{"formula": "monoclinic La6Ge3I5", "sg": "C2/m", "xc": "r2SCAN+rVV10", "states at the Fermi level [per eV per atom]": 0.23}
{"formula": "orthorhombic Y2CoC4", "sg": "Ibam", "xc": "r2SCAN meta-GGA", "states at the Fermi level [per eV per atom]": 0.21}
{"formula": "LaYZr2", "sg": "P4mm", "xc": "r2SCAN meta-GGA", "states at the Fermi level [per eV per atom]": 1.04}
{"formula": "monoclinic Ba4Ni3C5", "sg": "C2/m", "xc": "r2SCAN meta-GGA", "states at the Fermi level [per eV per atom]": 0.30}